Computed values

| Compound | Case | Theory | Remark | Result |
|---|---|---|---|---|
| the gas-phase reaction H2O + cyclo[NHSiH2NHSiH2] → NH2SiH2NHSiH2OH | second reactant: a molecular model of a silazane ring of two Si; surface modeled: silicon nitride | PBE0-D3(BJ)//ωB97X-D3(BJ) | not checked against measurements; a structure keeps a stray imaginary mode | ΔH‡ (298 K, singlet path, vs. separated reactants) 44.0 kJ/mol |
| gas-phase ligand-exchange reaction CuCl + SiH₂Cl₂ → CuH + SiHCl₃ | - | ωB97M-V//ωB97X-D3(BJ) | not checked against measurements | ΔH‡ (298 K, singlet path, vs. separated reactants) 29.6 kJ/mol |
| gas-phase reaction of Ir(CH₂CHCH₂)(CO)₃ with NH₃ giving the oxidative-addition product IrH(CH₂CHCH₂)(NH₂)(CO)₃ | - | ωB97M-V//ωB97X-D3(BJ) | this method missed its lab check on activation energies | ΔH‡ (298 K, singlet path, vs. separated reactants) 181.3 kJ/mol |
| gas-phase reaction Si(CH3)3(N(C(CH3)(NCH3))(CH3)) → HMe-amd + Si(CH2)(CH3)2 | HMe-amd: N,N'-dimethylacetamidine | rev-vdW-DF2//PBE0-D3(BJ) | the same calculation in ωB97M-V missed its lab check on main-group barriers | one-step enthalpy of activation, 298 K 246.2 kJ/mol |
| the gas-phase reaction SnMe3(NiPr2) → SnHMe3 + iPrN=CMe2 | - | CCSD(T)//PBE0-D3(BJ) | not checked against measurements | Δ‡H at 298 K (one step) 235.7 kJ/mol |
| gas-phase reaction Zn(OtBu)2 + HF → ZnF(OtBu) + tBuOH | - | ωB97M(2)//PBE0-D3(BJ) | not checked against measurements; the saddle lies below the separated products; the reactants first form a complex; the barrier from the reactants' complex may be much higher | Δ‡H (one step, 298 K, from separated reactants) -47.9 kJ/mol |
| gas-phase reaction Al(CH3CH(CH3)O)(CH3)2 + cyclo[OSiH2OSiH2OSiH2OSiH2] → Al(OSiH2OSiH2OSiH2OSiH2CH3)(CH3CH(CH3)O)(CH3) | second reactant: a molecular model of a siloxane ring of four Si; surface modeled: silica | PBE0-D3(BJ)//ωB97X-D3(BJ) | not checked against measurements | ΔH‡ (298 K, singlet path, vs. separated reactants) 12.9 kJ/mol |
| gas-phase reaction PH2(tBu) + HF → PH2F + isobutane | - | CCSD(T)//PBE0-D3(BJ) | not checked against measurements; the barrier from the reactants' complex may be much higher | Δ‡H (one step, 298 K, from separated reactants) 271.4 kJ/mol |
| gas-phase reaction Hf(NHEt)(NMe2)3 → Hf(NH2)(NMe2)3 + C2H4 | - | CCSD(T)//PBE0-D3(BJ) | not checked against measurements | Δ‡H at 298 K (one step) 274.9 kJ/mol |
| gas-phase reaction Sc(OtBu)3 + H2O → Sc(OH)(OtBu)2 + tBuOH | - | r2SCAN-D4//PBE0-D3(BJ) | not checked against measurements; the saddle lies below the separated products; the reactants first form a complex; the barrier from the reactants' complex may be much higher | Δ‡H (one step, 298 K, from separated reactants) -82.0 kJ/mol |
| the gas-phase reaction Ru(C2H5)Cp(CO)2 + cyclo[OSiH2OSiH2] → Ru(OSiH2OSiH2CH2CH3)Cp(CO)2 | second reactant: a molecular model of a siloxane ring of two Si; surface modeled: silica | r2SCAN-D4//ωB97X-D3(BJ) | not checked against measurements; part of the path wasn't followed, so the barrier may be higher | ΔH‡ (298 K, singlet path, vs. separated reactants) 184.4 kJ/mol |
| gas-phase reaction MoO2Br2 + SiCl(OSiH3)3 → MoO2BrCl + SiBr(OSiH3)3 | second reactant: a molecular model of a chloride; surface modeled: silica | PBE0-D3(BJ)//ωB97X-D3(BJ) | not checked against measurements | ΔH‡ (298 K, singlet path, vs. separated reactants) 102.1 kJ/mol |
| gas-phase reaction GeMe3(NEt2) → GeMe3(NHEt) + C2H4 | - | ωB97M(2)//PBE0-D3(BJ) | not checked against measurements | Δ‡H at 298 K (one step) 259.5 kJ/mol |
| gas-phase reaction InCl2(NEt2) → InCl2(NHEt) + C2H4 | - | ωB97M(2)//PBE0-D3(BJ) | not checked against measurements; the program warned about an electronic state | Δ‡H at 298 K (one step) 278.6 kJ/mol |
| gas-phase reaction Rh(Me-amd)(C2H4)2 + NH3 → Rh(NH2)(C2H4)2 + HMe-amd | Me-amd: N,N'-dimethylacetamidinato | CCSD(T)//PBE0-D3(BJ) | not checked against measurements; the saddle lies below the separated products; the barrier from the reactants' complex may be much higher | Δ‡H (one step, 298 K, from separated reactants) 3.2 kJ/mol |
| the gas-phase reaction AlF3 + H2O → AlF2(OH) + HF | - | r2SCAN-D4//PBE0-D3(BJ) | not checked against measurements; the saddle lies below the separated products; the barrier from the reactants' complex may be much higher | Δ‡H (one step, 298 K, from separated reactants) 10.4 kJ/mol |
| the gas-phase abstraction MoBr4 + CH3 → MoBr3 + CH3Br | - | r2SCAN-D4//ωB97X-D3(BJ) | the same calculation in ωB97M-V missed its lab check on activation energies; the saddle lies below the separated products | Δ‡H at 298 K (quartet path, vs. separated reactants) 11.4 kJ/mol |
| the gas-phase reaction HfI4 + cyclo[CH2SiH2CH2SiH2] → Hf(CH2SiH2CH2SiH2I)I3 | second reactant: a molecular model of a carbosilane ring of two Si; surface modeled: a low-k organosilicate | ωB97M-V//ωB97X-D3(BJ) | not checked against measurements; another of the model's groups binds in the highest saddle, which may lie too low | ΔH‡ (298 K, singlet path, vs. separated reactants) 88.9 kJ/mol |
| gas-phase reaction InMe2(OiPr) + H2O → InMe2(OH) + iPrOH | - | r2SCAN-D4//PBE0-D3(BJ) | not checked against measurements; the saddle lies below the separated products; the reactants first form a complex; the barrier from the reactants' complex may be much higher | Δ‡H (one step, 298 K, from separated reactants) -68.8 kJ/mol |
| homogeneous gas-phase silylation step TiBr₄ + SiHCl₃ → Ti(SiCl₃)Br₃ + HBr | - | PBE0-D3(BJ)//ωB97X-D3(BJ) | not checked against measurements | ΔH‡ (298 K, singlet path, vs. separated reactants) 181.5 kJ/mol |
| the gas-phase oxidative addition RhCl(CO)2 + CH3CH2I → Rh(C2H5)ClI(CO)2 | - | CCSD(T)//ωB97X-D3(BJ) | the same calculation in ωB97M-V missed its lab check on activation energies; backside and radical paths weren't searched; its basis overbinds saddles with such heavy atoms, so the barrier is probably too low | ΔH‡ (298 K, singlet path, vs. separated reactants) -3.7 kJ/mol |
| gas-phase reaction of NiCl₂ with H₂O giving the oxidative-addition product NiH(OH)Cl₂ | - | PW6B95-D3(BJ)//ωB97X-D3(BJ) | the same calculation in ωB97M-V missed its lab check on activation energies | ΔH‡(298 K) relative to separated reactants on the triplet surface 296.1 kJ/mol |
| gas-phase reaction TiMe4 + H2O → TiMe3(OH) + CH4 | - | ωB97M(2)//PBE0-D3(BJ) | not checked against measurements; the barrier from the reactants' complex may be much higher | Δ‡H (one step, 298 K, from separated reactants) 8.6 kJ/mol |
| gas-phase reaction Zn(NMe2)2 + H2S → Zn(NMe2)(SH) + HNMe2 | - | CCSD(T)//PBE0-D3(BJ) | not checked against measurements; the reactants first form a complex; the barrier from the reactants' complex may be much higher | Δ‡H (one step, 298 K, from separated reactants) -13.6 kJ/mol |
| gas-phase reaction AlCl2(OtBu) → AlCl2(OH) + Me2C=CH2 | - | ωB97M-V//PBE0-D3(BJ) | not checked against measurements | Δ‡H at 298 K (one step) 232.4 kJ/mol; one-step free-energy barrier, ΔG‡, at T = 298 K and p = 1 bar 229 kJ/mol; one-step free-energy barrier, ΔG‡, at T = 500 K and p = 1 bar 227 kJ/mol; one-step free-energy barrier, ΔG‡, at T = 700 K and p = 1 bar 225 kJ/mol |
| the gas-phase reaction Al(CH3)3 + SiF(OH)(OSiH3)2 → Al(OSiF(OSiH3)2)(CH3)2 + CH4 | second reactant: a molecular model of a silanol beside a fluoride; surface modeled: silica | PW6B95-D3(BJ)//ωB97X-D3(BJ) | not checked against measurements | ΔH‡ (298 K, singlet path, vs. separated reactants) -33.3 kJ/mol |
| protolytic elimination of HBr from TiBr₄ + H₂O₂ to form Ti(OOH)Br₃ in the gas phase | - | ωB97M-V//ωB97X-D3(BJ) | this method missed its lab check on activation energies | ΔH‡ (298 K, singlet path, vs. separated reactants) 19.6 kJ/mol |
| abstraction reaction TiCl₄ + H → TiCl₃ + HCl in the gas phase | - | r2SCAN-D4//ωB97X-D3(BJ) | the same calculation in ωB97M-V missed its lab check on activation energies | activation enthalpy ΔH‡ at 298 K for the doublet pathway from isolated reactants 5.3 kJ/mol |
| insertion reaction SiF₄ + SiCl₂ → SiCl₂FSiF₃ in the gas phase | - | PW6B95-D3(BJ)//ωB97X-D3(BJ) | the same calculation in ωB97M-V missed its lab check on activation energies | ΔH‡ (298 K, singlet path, vs. separated reactants) 67.0 kJ/mol |
| gas-phase reaction TeH(NEt2) → Te + HNEt2 | - | CCSD(T)//PBE0-D3(BJ) | not checked against measurements; the products need a change of spin | Δ‡H at 298 K (one step) 127.3 kJ/mol |
| the gas-phase reaction ZnH(NHtBu) → ZnH(NH2) + Me2C=CH2 | - | PBE0-D3(BJ) | not checked against measurements | Δ‡H at 298 K (one step) 261.7 kJ/mol; ΔS^‡ for one step at 298 K, 1 bar 0 J/(mol K) |
| gas-phase reaction AsEt3 → AsHEt2 + C2H4 | - | ωB97M-V//PBE0-D3(BJ) | not checked against measurements | Δ‡H at 298 K (one step) 282.4 kJ/mol; one-step free-energy barrier, ΔG‡, at T = 298 K and p = 1 bar 280 kJ/mol; one-step free-energy barrier, ΔG‡, at T = 500 K and p = 1 bar 278 kJ/mol; one-step free-energy barrier, ΔG‡, at T = 700 K and p = 1 bar 276 kJ/mol |